{"compound": "amorphous Ge39As29Te32", "method": "r²SCAN+rVV10", "remark": "a learned potential made the glass", "harmonic heat capacity (100 K) [J/(g K)]": 0.198, "harmonic heat capacity (150 K) [J/(g K)]": 0.233, "harmonic heat capacity (200 K) [J/(g K)]": 0.250, "harmonic heat capacity (250 K) [J/(g K)]": 0.258, "harmonic heat capacity (300 K) [J/(g K)]": 0.263, "harmonic heat capacity (400 K) [J/(g K)]": 0.268}
{"compound": "a-Al₀.₅₂Ti₀.₃₅Ta₀.₁₃O₁.₈₀₅", "method": "r²SCAN+rVV10", "remark": "a learned potential made the glass", "harmonic heat capacity (500 K) [J/(g K)]": 0.718, "harmonic heat capacity (600 K) [J/(g K)]": 0.751}
{"compound": "a-Sn₀.₄₉Zn₀.₂₆Al₀.₁₈In₀.₀₇O₁.₆₁₅", "method": "r²SCAN+rVV10", "remark": "a learned potential made the glass", "harmonic heat capacity (500 K) [J/(g K)]": 0.508, "harmonic heat capacity (600 K) [J/(g K)]": 0.526}
{"compound": "amorphous Zr85La15 oxynitride with 20% N", "method": "r²SCAN+rVV10", "remark": "a learned potential made the glass", "harmonic heat capacity (500 K) [J/(g K)]": 0.492, "harmonic heat capacity (600 K) [J/(g K)]": 0.507}
{"compound": "amorphous Sb25Ge11Se64", "method": "r²SCAN+rVV10", "remark": "a learned potential made the glass", "harmonic heat capacity (500 K) [J/(g K)]": 0.276, "harmonic heat capacity (600 K) [J/(g K)]": 0.277}
{"compound": "W₀.₇₆La₀.₂₄ amorphous alloy", "method": "r²SCAN", "remark": "a learned potential made the glass; the alloy has partly unmixed", "harmonic heat capacity (500 K) [J/(g K)]": 0.143, "harmonic heat capacity (600 K) [J/(g K)]": 0.143}
{"compound": "amorphous silicon-nitrogen (70 at.% Si and 30 at.% N, 2.268 g/cm3)", "method": "r²SCAN+rVV10", "remark": "a learned potential made the glass", "harmonic heat capacity (500 K) [J/(g K)]": 0.896, "harmonic heat capacity (600 K) [J/(g K)]": 0.936}
{"compound": "a-B-H-Si (33 at.% H and 9 at.% Si, balance B, 1.526 g/cm3)", "method": "r²SCAN+rVV10", "remark": "a learned potential made the glass", "harmonic heat capacity (500 K) [J/(g K)]": 1.81, "harmonic heat capacity (600 K) [J/(g K)]": 1.98}
{"compound": "a-Si₀.₄₅Al₀.₄₂Hf₀.₁₃O₁.₇₉", "method": "r²SCAN+rVV10", "remark": "a learned potential made the glass", "harmonic heat capacity (500 K) [J/(g K)]": 0.747, "harmonic heat capacity (600 K) [J/(g K)]": 0.790}
{"compound": "amorphous Sn69In24Al7 oxide", "method": "r²SCAN+rVV10", "remark": "a learned potential made the glass", "harmonic heat capacity (500 K) [J/(g K)]": 0.449, "harmonic heat capacity (600 K) [J/(g K)]": 0.464}
{"compound": "amorphous Ge27Sb18Te55", "method": "r²SCAN+rVV10", "remark": "a learned potential made the glass", "harmonic heat capacity (500 K) [J/(g K)]": 0.221, "harmonic heat capacity (600 K) [J/(g K)]": 0.222}
{"compound": "Fe₀.₇₅Co₀.₀₅B₀.₁P₀.₁ amorphous alloy", "method": "r²SCAN", "remark": "a learned potential made the glass", "harmonic heat capacity (500 K) [J/(g K)]": 0.483, "harmonic heat capacity (600 K) [J/(g K)]": 0.490}
{"compound": "amorphous hafnium lutetium oxynitride (Lu/(Hf+Lu) = 0.17, N/(N+O) = 0.5)", "method": "r²SCAN+rVV10", "remark": "a learned potential made the glass", "harmonic heat capacity (100 K) [J/(g K)]": 0.109, "harmonic heat capacity (150 K) [J/(g K)]": 0.155, "harmonic heat capacity (200 K) [J/(g K)]": 0.192, "harmonic heat capacity (250 K) [J/(g K)]": 0.220, "harmonic heat capacity (300 K) [J/(g K)]": 0.240, "harmonic heat capacity (400 K) [J/(g K)]": 0.266}
{"compound": "amorphous Ni53Fe17Co16B14", "method": "r²SCAN", "remark": "a learned potential made the glass; some cells are partly ordered", "harmonic heat capacity (100 K) [J/(g K)]": 0.237, "harmonic heat capacity (150 K) [J/(g K)]": 0.326, "harmonic heat capacity (200 K) [J/(g K)]": 0.376, "harmonic heat capacity (250 K) [J/(g K)]": 0.407, "harmonic heat capacity (300 K) [J/(g K)]": 0.427, "harmonic heat capacity (400 K) [J/(g K)]": 0.449}
{"compound": "a-B₀.₃₅C₀.₅₆N₀.₀₉ (2.720 g/cm3)", "method": "r²SCAN+rVV10", "remark": "a learned potential made the glass", "harmonic heat capacity (100 K) [J/(g K)]": 0.111, "harmonic heat capacity (150 K) [J/(g K)]": 0.270, "harmonic heat capacity (200 K) [J/(g K)]": 0.460, "harmonic heat capacity (250 K) [J/(g K)]": 0.656, "harmonic heat capacity (300 K) [J/(g K)]": 0.841, "harmonic heat capacity (400 K) [J/(g K)]": 1.15}
{"compound": "a-Si–B–C (40 at.% Si, 46 at.% B and 14 at.% C, 2.492 g/cm3)", "method": "r²SCAN+rVV10", "remark": "a learned potential made the glass", "harmonic heat capacity (500 K) [J/(g K)]": 1.14, "harmonic heat capacity (600 K) [J/(g K)]": 1.21}